| Crystal | Symmetry | System | Method | Remark | Result |
|---|---|---|---|---|---|
| α-Al2O3 | - | Sc_Al center, charge +1, spin 1/2, about C1 symmetry, nucleus: Al with 6 O at 1.82 to 1.99 Å, 1.86 Å from the atom with the most spin | DD-PBE0 on HSE06 geometries | - | quadrupole coupling eQVzz/h of ²⁷Al -2.75 MHz; net spin on the atom (in its Voronoi cell) -0.010 electrons |
| monoclinic ZrO2 | P21/c | Al on Zr's site next to La on Zr's site, charge -1, spin 1/2, about C1 symmetry, nucleus: Al with 6 O at 1.86 to 2.16 Å, part of the defect, 1.88 Å from the atom with the most spin | r²SCAN on HSE06 geometries | this charge is never the stable one | quadrupole coupling eQVzz/h of ²⁷Al -3.80 MHz; net spin on the atom (in its Voronoi cell) -0.004 electrons |
| bixbyite In2O3 | - | Al_In–N_O center, charge +2, spin 1/2, on the In site with 6 O at a mean 2.19 Å, about C1 symmetry, nucleus: Al with 4 O at 1.85 to 1.96 Å and 1 N at 1.91 Å, part of the defect, 1.91 Å from the atom with the most spin | DD-PBE0 on HSE06 geometries | - | quadrupole coupling eQVzz/h of ²⁷Al -5.26 MHz; net spin on the atom (in its Voronoi cell) 0.001 electrons |
| zircon (ZrSiO4) | - | Al_Si–F_O center, charge -1, spin 1/2, about Cs symmetry, nucleus: Al with 3 O at 1.70 to 1.71 Å and 1 F at 1.74 Å, part of the defect, 3.86 Å from the atom with the most spin | r²SCAN on HSE06 geometries | the sign means little, as η is near 1 | quadrupole coupling eQVzz/h of ²⁷Al 14.3 MHz |
| w-AlN | - | Mg_Al–Ti_Al center, charge +1, spin 1/2, about Cs symmetry, nucleus: Al with 4 N at 1.87 to 1.91 Å, 1.91 Å from the atom with the most spin, mean of 2 alike | r²SCAN on HSE06 geometries | - | quadrupole coupling eQVzz/h of ²⁷Al 5.09 MHz; net spin on the atom (in its Voronoi cell) -0.004 electrons |
| 3C-SiC | #216 | Al_Si–B_Si center, 3C polytype, charge -1, spin 1/2, about Cs symmetry, nucleus: Al with 4 C at 1.96 to 2.12 Å, part of the defect, 2.12 Å from the atom with the most spin | HSE06 | - | quadrupole coupling eQVzz/h of ²⁷Al 13.1 MHz; field-gradient asymmetry η 0.20; net spin on the atom (in its Voronoi cell) 0.064 electrons; net s spin on the atom (in its PAW sphere) -0.001 electrons; net p spin on the atom (in its PAW sphere) 0.034 electrons; net d spin on the atom (in its PAW sphere) 0.011 electrons |
| β-Ga2O3 | C2/m | Al on Ga's site next to Be on Ga's site, charge 0, spin 1/2, on the Ga site with 4 O at a mean 1.84 Å and the Ga site with 6 O at a mean 2.00 Å, about C1 symmetry, nucleus: Al with 6 O at 1.88 to 2.00 Å, part of the defect, 4.68 Å from the atom with the most spin | r²SCAN on HSE06 geometries | - | quadrupole coupling eQVzz/h of ²⁷Al 2.17 MHz; net spin on the atom (in its Voronoi cell) 0.000 electrons |
| ordered Hf0.5Zr0.5O2 | #7 | Al_Hf–Si_Hf center, polar orthorhombic phase, Hf and Zr in alternate (001) planes, charge 0, spin 1/2, about C1 symmetry, nucleus: Al with 6 O at 1.83 to 2.08 Å, part of the defect, 1.83 Å from the atom with the most spin | r²SCAN on HSE06 geometries | a lower, rearranged state exists | quadrupole coupling eQVzz/h of ²⁷Al -7.57 MHz; net spin on the atom (in its Voronoi cell) -0.009 electrons |
| C | #227 | Al_C–B_C center, charge +1, spin 1/2, about Cs symmetry, nucleus: Al with 3 C at 1.80 to 1.84 Å and 1 B at 1.92 Å, part of the defect, 1.84 Å from the atom with the most spin | DD-PBE0 on HSE06 geometries | probably depends on the cell's size; the sign means little, as η is near 1 | quadrupole coupling eQVzz/h of ²⁷Al 24.1 MHz |